Crystal, System, Theory, Computed E_gap [eV]
AgSnMnTe3, "(001) film, about 9 Å thick (on the ordered crystal's own axes), with S for the outermost Te", HSE06, 0.00